PBE run on AlB2-type VB2 in P6/mmm finished: product of resistivity and electron mean free path in the ab plane = 7.783 10⁻¹⁶ Ω m², product of resistivity and electron mean free path along the c direction = 6.338 10⁻¹⁶ Ω m²
PBEsol run on VTaO5 in P2/m finished: a-axis lattice constant = 3.803 angstrom, cell length b = 3.606 angstrom, cell length c = 12.46 angstrom, theoretical density = 6.112 g/cm^3, average distance from each atom to its closest neighbor = 1.816 angstrom, lattice angle β of the conventional cell = 97.30 deg
r²SCAN+D4 run on GaCaLi in P-6m2, (0001) plane strained biaxially by -0.8% finished: average DOS within approximately ±0.2 eV of the Fermi level = 0.770 states/eV per atom
MEAM (force field) run on NiV2 in Fm-3m, external pressure of 12 GPa finished: min. optical phonon freq. at Γ (imag. as negative) = 242.9 1/cm
PET-OMAD-S (machine-learned potential) run on Sn2Ni3Cu2 in Cm, (100) plane strained biaxially by -1.2% finished: average volume per atom = 15 Å³/atom
r2SCAN run on Fe2P-type Pd2Si, [1-100] axis strained uniaxially by +1.2% finished: average lateral strain = -0.528 %
PBEsol run on PbBaS2 in R-3m, [11-20] axis strained uniaxially by -3% finished: cell length c = 21.45 angstrom, theoretical density = 5.936 g/cm^3, average distance from each atom to its closest neighbor = 3.024 angstrom, shortest Pb–X distance (X in the first shell) = 2.995 angstrom, maximum distance from Pb to its first-shell neighbors = 3.025 angstrom, average lateral strain = 0.963 %
PET-OMat-S (machine-learned potential) run on ZnHgSTe in R3m (remark: without LO-TO splitting) finished: highest-frequency Γ mode without LO–TO splitting = 240 1/cm
vdW-DF-cx run on W2Co2CuAl3 in Pmmm finished: average DOS within approximately ±0.2 eV of the Fermi level = 0.775 states/eV per atom
AM05 run on K2LiOs2O6 in R-3 finished: average volume per atom = 14 Å³/atom
PBEsol run on NbTaSc2O8 in P2, [100] axis strained uniaxially by +1.2% finished: E_strain = 0.761 meV atom⁻¹, axial stress under uniaxial loading (tensile positive) = 1.895 GPa
GFN1-xTB (tight binding) run on Pt2SSe3, sheet, +1% biaxial strain in its plane finished: E_strain = 1.731 meV atom⁻¹, mean in-plane stress (σxx + σyy)/2 (negative in compression) = 0.697 N/m